DFT results

magnesium aluminate spinel (space group Fd3̄m, No. 227), Ni_Al center by HSE06 hybrid DFT -> minimum Ni–O interatomic distance in charge state -2 2.09 Å, nickel displacement from the lattice site in the -2 charge state 0.00 Å